hybrid DFT (HSE06) run on dicalcium stannate (Ca2SnO4) (Pbam, orthorhombic), P incorporated on the O sublattice (P(O)) (4-fold site), 1 in 16 finished: calculated widest gap in the density of states around EF = 1.371 eV, calculated E_gap (HOMO-LUMO) = 1.371 eV, M_tot per cell = 1 Bohr magnetons, largest atomic spin magnetic moment = 0.527 Bohr magnetons [expt.: undoped Ca2SnO4 (Pbam): band gap = 5.05 eV]
DFT (r2SCAN) run on ScRhCu4 intermetallic (F-43m, cubic), neutral antisite Sc on the Rh sublattice (Sc(Rh)), 24-atom cell, from the pure elements finished: E_form = 0.22 eV
DFT (r2SCAN) run on NaLiO2 (P63/mmc) finished: formation energy per atom = -1.39 eV per atom
PBEsol+DMFT run on L12 TiCo3 finished: largest screened d-shell local moment in the paramagnetic phase = 0.367 Bohr magnetons, largest equal-time local magnetic moment of any d shell = 1.615 Bohr magnetons
HSE06+D3(BJ) run on tantalum tin platinum selenide TaSn2Pt2Se10 (P-3m1, trigonal), neutral interstitial F (F(i)), 45-atom cell, from the pure elements (remark: doubtful: it includes the strain energy of another functional's geometry) finished: E_form = -2.98 eV
DFT (LDA) run on Sb6S4Se2Te3, sheet (remark: doubtful) finished: IP = 5.17 eV
BLYP run on tantalum niobium nickel silicide Ta3NbNi2Si4 (Cm, monoclinic) (remark: doubtful: it includes the strain energy of another functional's geometry) finished: mixing enthalpy with respect to Immm Nb2NiSi2 and Immm Ta2NiSi2 = -0.745 meV per atom
DFT (r2SCAN) run on Cl1 H2 Lu1 O2 (Pnma, orthorhombic), N incorporated on the O sublattice (N(O)) (site 2 of 2), 6.25% N finished: M_tot per cell = 1 Bohr magnetons
DFT (r2SCAN) run on yttrium scandium telluride YScTe3 (P21/m, monoclinic) finished: cell volume per atom = 33.3 Å³/atom
hybrid DFT (HSE06) run on Mg3Ag4Al intermetallic (R-3m, rhombohedral), neutral missing Ag atom (V(Ag)) (next to 6 Ag, 1 Al and 7 Mg), 32-atom cell, from the pure elements (remark: doubtful: it includes the strain energy of another functional's geometry) finished: E_form = 0.70 eV
DFT (r2SCAN) run on Ti4Co7Ge6 (Im-3m), Re substituting for Ti, 1 in 8 finished: unit cell dimension a = 7.585 angstrom, average of the 12 shortest interatomic distances from the doping site = 2.701 angstrom, change in average atomic volume = -0.232 %
TM run on Cu3N (Pm-3m), Si substituting for N, 11.1% Si (remark: doubtful: the moment doesn't fit the electron count, so bands are partly filled on this k-mesh) finished: M_tot per cell = 0.574 Bohr magnetons, largest atomic spin magnetic moment = 0.070 Bohr magnetons
DFT-PBEsol run on Au3In4 intermetallic (I-43d, cubic), Ag incorporated on the Au sublattice (Ag(Au)), 1 in 12 finished: substitution energy = 0.51 eV
hybrid DFT (HSE06) run on Pb4 S3 Se2 Sn1 (Imm2, orthorhombic), (100) surface plane, 8.4 Å film finished: EA = 3.29 eV
hybrid DFT (HSE06) run on Al2 Ga6 P5 Sb3 (R3m, rhombohedral) finished: calculated widest gap in the density of states around EF = 0.421 eV, calculated E_gap (HOMO-LUMO) = 0.421 eV
MACE-MPA-0 (machine-learned potential) run on Co4Ni5 intermetallic (I4/mmm, tetragonal) finished: G_VRH = 111.8 GPa, polycrystalline Young's modulus (Hill) = 286.7 GPa, second-order elastic constant C11 = 395.6 GPa, second-order elastic constant C12 = 103.3 GPa, second-order elastic constant C13 = 168.4 GPa, second-order elastic constant C33 = 310.5 GPa
r²SCAN+D3(BJ) run on titanium trisulphide (TiS3) (Cmcm, orthorhombic), 2D sheet, 3 layers finished: IP = 5.52 eV
DFT (LDA) run on Mg6LaCu2 (P4/mmm) (remark: doubtful: it includes the strain energy of another functional's geometry) finished: formation energy per atom = -0.05 eV per atom
DFT (r2SCAN) run on PdNi4Cu3 intermetallic (P2/c, monoclinic), Au incorporated on the Cu sublattice (Au(Cu)) (site 1 of 2), 1 in 12 finished: unit cell dimension a = 4.382 angstrom, length of lattice vector b = 5.174 angstrom, length of lattice vector c = 8.415 angstrom, average of the 12 shortest interatomic distances from the doping site = 2.607 angstrom, change in average atomic volume = 1.955 %
r²SCAN+D3(BJ)-ATM run on Mo3 Se7 Te1 V1 (Cm, monoclinic) finished: formation energy per atom = -0.69 eV per atom
r²SCAN+SOC run on barium zinc germanide Ba3Zn4Ge2 (C2/m, monoclinic), neutral missing Ge atom (V(Ge)), 27-atom cell (remark: doubtful: the average over energy may be far from the value at the Fermi level itself, and can even change the other way) finished: density of electronic states g(E) within roughly 0.4 eV on either side of the Fermi level = 0.606 states/eV per atom
DFT (r2SCAN) run on hafnium(IV) oxide (HfO2) (Pbcn, orthorhombic) finished: median optical excitation energy = 9.585 eV
MACE-MPA-0 (machine-learned potential) run on L12 Fe3Pt (Pm-3m, cubic), Ti incorporated on the Fe sublattice (Ti(Fe)), 1 in 24 finished: substitution energy = -1.41 eV
DFT-PBEsol run on Li4 S1 Se5 Si2 (Cm, monoclinic) finished: calculated bandgap = 2.17 eV
optB88-vdW run on ZrTiZnGa intermetallic (I-4m2, tetragonal), Li incorporated on the Ga sublattice (Li(Ga)), 20% Li finished: density of electronic states g(E) within roughly 0.4 eV on either side of the Fermi level = 0.814 states/eV per atom
DFT-PBEsol run on La3Cu2Zn7 intermetallic (C2/m, monoclinic) (remark: doubtful: it relaxed to a cell whose proportions differ from the given one's by over 8%) finished: lowest optical phonon frequency at Γ (imaginary shown as negative) = 69.72 cm⁻¹
DFT-PBEsol run on manganese palladium phosphide MnPdP (P4/nmm, tetragonal), (100) surface plane, 5.4 Å film finished: work function Φ = 4.50 eV
DFT-PBEsol run on FePdAl2 intermetallic (P4/mmm, tetragonal), (110) surface plane, 8.3 Å film finished: γ_surf = 2.10 J/m^2
DFT (r2SCAN) run on C1 Cu1 N1 S1 (P63mc, hexagonal), Si incorporated on the N sublattice (Si(N)), 1 in 8 finished: unit cell dimension a = 3.777 angstrom, length of lattice vector c = 11.12 angstrom, d_avg (doped site to nearest atom) = 1.640 angstrom, change in average atomic volume = 1.393 %
r²SCAN+D3(BJ) run on Ag7Cu intermetallic (Fm-3m, cubic), neutral interstitial N (N(i)), 32-atom cell, from the pure elements (remark: doubtful) finished: E_form = 2.78 eV
DFT-PBEsol run on titanium bismuth aluminum oxide TiBiAl2O6 (R3, rhombohedral), neutral interstitial Li (Li(i)), 40-atom cell finished: density of electronic states g(E) within roughly 0.4 eV on either side of the Fermi level = 0.356 states/eV per atom, spin polarisation of the electronic states near the Fermi level = 84.04 %, M_tot per cell = 4.967 Bohr magnetons, largest atomic spin magnetic moment = 0.818 Bohr magnetons
AM05 run on barium strontium magnesium silicide BaSrMg2Si2 (P4mm, tetragonal) finished: density of electronic states g(E) within roughly 0.4 eV on either side of the Fermi level = 0.173 states/eV per atom